Simulation summary

When the reaction O-WCl5* + H → O-WCl4* + HCl (ligand's removal by a hydrogen atom; following O-H* + WCl6 → O-WCl5* + HCl; the grafted W is bonded to one O of the surface) on (101) surface of α-cristobalite SiO2 with 4.9 Q³ silanols per nm² (1.63 nm² cell) is calculated with HSE06-D3(BJ)//r²SCAN+rVV10, the calculated thin-slab band gap with surface states for the starting surface is 3.14 eV, the highest occupied level of the slab relative to the vacuum level before the reaction is -8.95 eV, the slab ε_LUMO referenced to the vacuum level (before reaction) is -5.81 eV, the calculated band gap of the thin slab after the reaction step (surface states included, any gas-phase product removed) is 2.05 eV, the E_HOMO − E_vac of the slab after the reaction step with any gaseous product removed is -6.92 eV and the slab LUMO energy relative to vacuum after the reaction step (any gaseous product removed) is -4.88 eV.

We ran HSE06-D3(BJ)//r²SCAN+rVV10 on the etch step (*Ge)2(*GeH)Ge(CH3) + H2O(g) → (*Ge)2Ge(CH3)(OH) + *GeH2 (H2O breaking the Ge-Ge dimer bond) on Ge(100)-(2×1), with one H on each dimer atom (1.28 nm² cell) (remark: its k-points omit Γ, so the gap may be too wide) and found that its calculated electronic band gap of the thin slab prior to the step, with surface states included is 1.75 eV, its highest occupied level of the slab relative to the vacuum level before reaction is -4.97 eV, its position of the slab's lowest empty level prior to reaction, with the vacuum level set to zero is -3.23 eV, its calculated thin-slab band gap including surface states at the transition state is 1.68 eV and its calculated electronic gap of the thin slab model with surface-bound products, counting surface states is 1.86 eV.

We ran HSE06-D3(BJ)//r²SCAN+rVV10 on the reaction Si-H* + B(OiPr)3 → Si-B(OiPr)2* + iPrOH (ligand exchange on a hydrogen-ended surface) on Si(100)-(2×1):H (one H per dimer atom) (1.18 nm² cell) (remark: its k-points omit Γ, so the gap may be too wide) and found that its calculated thin-slab band gap with surface states for the starting surface is 2.12 eV, its highest occupied level of the slab relative to the vacuum level before the reaction is -5.50 eV, its slab ε_LUMO referenced to the vacuum level (before reaction) is -3.38 eV, its calculated band gap of the thin slab at the transition state (surface states included) is 2.11 eV, its calculated band gap of the thin slab after the reaction step (surface states included, any gas-phase product removed) is 2.13 eV and its E_HOMO − E_vac of the slab after the reaction step with any gaseous product removed is -4.95 eV.